Q: What does r2SCAN on r2SCAN+rVV10 geometries give for the adsorbed product of the step AlMe2* → AlMe* + Me* (earlier: AlMe3 monomer dissociates at its bond to Me) on bare (110)-oriented tungsten surface (0.88 nm⁻² coverage) (remark: the product may have lower forms)?
A: The work function with the adsorbate present is 4.26 eV.

Task: estimate the r2SCAN on r2SCAN+rVV10 geometries result for adsorbed atomic Cl on structurally distorted (100)-oriented cubic TaN with a bare surface (0.65 nm⁻² coverage) (remark: the thin slab distorts; the surface is metastable, as it has a lower form).
Answer: work function with the adsorbate present 3.71 eV

Q: What does r2SCAN on r2SCAN+rVV10 geometries give for reacted PCl3 (split into Cl2P (on Ti) and Cl (on Ti)) on clean (100)-oriented TiN surface (0.86 nm⁻² coverage) (remark: other products may be lower)?
A: The work function with the adsorbate present is 4.21 eV.